| compound | symmetry | method | remark | result |
|---|---|---|---|---|
| CSe2 | Pa-3 | HSE | doubtful: it includes the strain energy of another functional's geometry | energy relative to the Pnma structure -1.90 meV/atom |
| ordered CaHf0.5Zr1.5Ir2 | C222 | DFT-LDA | - | density of states within about 0.2 eV of the Fermi level 0.710 states/eV per atom |
| Ge5Se7 | C2/m | PET-OMat-S (machine-learned potential) | doubtful: it relaxed to a cell whose proportions differ from the given one's by over 8%; without LO-TO splitting | highest zone-center phonon 232 cm⁻¹ |
| Na2Bi2O2SSe | P4mm | r²SCAN+D3(BJ) | - | volume 19 Å³ per atom |